| Compound | Symmetry | System | Method | Remark | Result |
|---|---|---|---|---|---|
| orthorhombic ReZrSi | Pnma | - | r2SCAN | - | mean atomic volume 16.2 A^3/atom |
| Mg2Zr2Ag | I4/mmm | - | r2SCAN | - | calculated density 5.34 g cm⁻³; decomposition energy (negative if stable) 1 meV atom⁻¹; atomisation energy per atom 3.63 eV atom⁻¹; density of states at the Fermi level 0.63 per eV per atom |
| hexagonal Cd₅Au | P-62m | without spin polarization | r2SCAN | - | ΔE_f -0.08 eV atom⁻¹ |
| monoclinic SrHfP₂O₈ | C2/m | - | r2SCAN | - | mean atomic volume 13.9 A^3/atom |
| monoclinic Al₃GaAg₂Tb₂ | P2/m | without spin polarization | r2SCAN | - | ΔE_f -0.46 eV atom⁻¹ |
| monoclinic ScSb₅ | P2₁/m | - | r2SCAN | - | magnetization M 0.00 Bohr magnetons per atom |
| trigonal GaCu₂Sc₃ | P-3m1 | (11-20) surface | r²SCAN+rVV10 | - | work function φ 3.89 eV |
| monoclinic Cu₂FeSc₈ | C2/m | - | r²SCAN+rVV10 | - | modulus of rigidity 38 GPa; modulus of elasticity 98 GPa |
| monoclinic RuMo₂P | C2/m | (110) surface | r2SCAN | - | energy of oxygen adsorption with the regularized-restored SCAN (r²SCAN) functional -1.02 eV; energy of nitrogen adsorption with the regularized-restored SCAN (r²SCAN) functional -0.88 eV; difference in adsorption energies (N minus O) at the r²SCAN level 0.14 eV |
| rhombohedral CaCrTiP₃O₁₂ | R3c | - | r²SCAN+U | - | calculated density 3.09 g cm⁻³; decomposition energy (negative if stable) -5 meV atom⁻¹ |
| tetragonal Sn₂La₄Sb | I-42d | (100) surface | r2SCAN | on the second side of (100), next to La | r2SCAN activation energy for dissociation of adsorbed CH₄ 0.86 eV; dissociative adsorption barrier of gas-phase CH₄ (r2SCAN) 0.664 eV; r²SCAN co-adsorption energy of adjacent CH₄ fragments -0.74 eV; TS energy for CH₄ bond scission calculated with the r2SCAN meta-GGA 0.66 eV |
| güggenite (MgCu₂O₃) | - | (110) surface | r2SCAN | on (110), O next to Cu and Mg, H to O | r²SCAN co-adsorption energy of adjacent H₂O fragments -1.69 eV |
| orthorhombic Ru₄₈W₁₅Y | Fmm2 | Y as a dilute alloying solute | r2SCAN | - | impurity solution enthalpy 1.53 eV; E_sol(dopant) at the solubility limit 2.36 eV; ΔV per solute atom 8.0 Å³; E_b (solute–vacancy) 0.97 eV |
| monoclinic Pb₄SCl₆ | Cm | - | r²SCAN+rVV10 | - | magnetization M 0.00 Bohr magnetons per atom |
| monoclinic Sn₃MgSr₃ | C2/m | (20-1) surface | r2SCAN | - | E_ad (intact NH₃, r2SCAN) -0.79 eV |
| tetragonal Al₇InMg₁₆Ag₈Te₃₂ | I-42m | - | HSEsol | - | calculated E_g 2.48 eV |
| tetragonal Cu₈BaSi₄ | I4/mcm | - | r2SCAN | - | mean energy for a set of vacant lattice sites 1.46 eV |
| USb2O6 | C2/m | - | HSE06 | - | calculated E_g 2.60 eV |
| Sr4Ga6O12Se | I-43m | - | HSE06 | - | calculated E_g 3.53 eV |
| SrPdSi | P213 | (210) surface | r2SCAN | - | surface energy γ 1.09 J m⁻² |
| Hf3C2N | P-3m1 | (10-12) surface | PBEsol | - | surface energy γ 1.85 J m⁻² |
| triclinic NiAsO₃ | P1 | - | r²SCAN+U+rVV10 | - | ΔE_f -1.32 eV atom⁻¹ |
| tetragonal GaZn₂PN₄ | I-4 | N-site Si | r²SCAN, against HSE06's band edges | - | photon energy ħω_max at the maximum of the defect emission band 1.99 eV; defect capture barrier E_b (classical) 2.09 eV |
| Sc3Ni6Ge2 | Im-3m | - | r²SCAN+rVV10 | - | modulus of rigidity 78 GPa; modulus of elasticity 197 GPa |